DFT results

| Formula | System | Functional | Remark | Result |
|---|---|---|---|---|
| a 5-layer stack of BN in Ab Ca Ab Ca Ab stacking | sites lettered from the bottom, anions in capitals | r²SCAN+rVV10 | not checked against measurements | V_2 − V_1 (mean electrostatic potential at each layer's atoms, layers numbered from the bottom) -90.2 mV; areal density of electrons transferred upward from layer 1 to layer 2 2.98 ×10¹² cm⁻²; V_3 − V_2 (mean electrostatic potential at each layer's atoms, layers numbered from the bottom) 118.1 mV; areal density of electrons transferred upward from layer 2 to layer 3 -3.28 ×10¹² cm⁻²; V_4 − V_3 (mean electrostatic potential at each layer's atoms, layers numbered from the bottom) -118.1 mV; areal density of electrons transferred upward from layer 3 to layer 4 3.28 ×10¹² cm⁻² |
| 4L WS₂ (AbA-CaC-BcB-CbC) | anion positions in capital letters, lowest atomic plane first | HSE06 on r²SCAN+rVV10 geometries | not checked against measurements | V_2 − V_1 (mean electrostatic potential at each layer's atoms, layers numbered from the bottom) 54.4 mV; V_3 − V_2 (mean electrostatic potential at each layer's atoms, layers numbered from the bottom) 48.9 mV; V_4 − V_3 (mean electrostatic potential at each layer's atoms, layers numbered from the bottom) -6.1 mV |